First-principles data

crystal  symmetry  case  theory  cell volume per atom [Å³/atom]
hexagonal Ga2CuSiO6  P-6m2, hexagonal  -  r²SCAN+D3(BJ)  10.4
orthorhombic ordered MgSe0.125Te0.875  Pmm2, orthorhombic  +1.5% uniaxial deformation along [010]  PBEsol  32.5
cubic SrNbSe3 (strontium niobium selenide)  Pm-3m, cubic  -  PBEsol  25.4
tetragonal intermetallic Zr6OsNi  I4/mmm, tetragonal  -  r2SCAN  20.0
triclinic PdO2F2  P-1, triclinic  at p = 1 GPa  LDA  11.1
cubic CsKUBr6 (cesium potassium uranium bromide)  F-43m, cubic  -  SevenNet-l3i5 (machine-learned potential)  40.3
orthorhombic ordered PbGe0.75Sn0.25  Amm2, orthorhombic  at p = 1 GPa  PET-MAD-S 1.6 (machine-learned potential)  32.8
orthorhombic intermetallic Co2Pd2Pt3  Imm2, orthorhombic  -  EAM (force field)  13.8
monoclinic intermetallic Ru3Ni2Al5  P2/m, monoclinic  -  PET-OMat-S (machine-learned potential)  13.0
orthorhombic intermetallic CrCo  Pnma, orthorhombic  -  MEAM (force field)  11.3
Cu3IrZn8  Pm-3m  -  HSE06  16.6
rhombohedral Mg2SrSb2O8  R-3, rhombohedral  +1.5% equibiaxial strain in (0001)  r2SCAN  13.5